Within r2SCAN+D4, the (112̄0) surface plane of La₂BiTe (R3̄m) (6.9 Å thick film) is found to have an electronic density of states near the Fermi level (within about 0.2 eV) of 0.455 states/eV per atom.